DFT results

triplite (manganese(II) phosphate fluoride) by r2SCAN+U → u_rms(O) along a at 298 K 0.102 Å, RMS atomic displacement (O, b axis, 298 K) 0.096 Å, root-mean-square displacement of oxygen along the c axis at 298 K 0.096 Å, u_rms(F) along a at 298 K 0.095 Å, RMS atomic displacement (F, b axis, 298 K) 0.146 Å, root-mean-square displacement of fluorine along the c axis at 298 K 0.132 Å
clinopyroxene cobalt metagermanate by r2SCAN+U → u_rms(O) along a at 298 K 0.081 Å, RMS atomic displacement (O, b axis, 298 K) 0.081 Å, root-mean-square displacement of oxygen along the c axis at 298 K 0.077 Å
CuPt-ordered In₂AsP (space group R3m, #160) by r2SCAN+rVV10 → root-mean-square displacement of indium along the c axis at 298 K 0.107 Å, rms vibrational amplitude of indium in a direction perpendicular to c at 298 K 0.108 Å, root-mean-square displacement of arsenic along the c axis at 298 K 0.099 Å, rms vibrational amplitude of arsenic in a direction perpendicular to c at 298 K 0.103 Å, root-mean-square displacement of phosphorus along the c axis at 298 K 0.100 Å, rms vibrational amplitude of phosphorus in a direction perpendicular to c at 298 K 0.098 Å
FrCmCl₄ (space group P1̄, #2) by r2SCAN+rVV10 → u_rms(Cl) along a at 298 K 0.169 Å, RMS atomic displacement (Cl, b axis, 298 K) 0.151 Å, root-mean-square displacement of chlorine along the c axis at 298 K 0.147 Å